{"compound": "AgInSeS", "space_group": "I212121", "method": "DFT-PBEsol", "mean atomic volume [Å3/atom]": 25.5}